DFT results

Crystal  Space group  Functional  DOS within ~0.4 eV of E_F [states/eV per atom]
PtNiSi2  Pmc2_1  PBE  0.250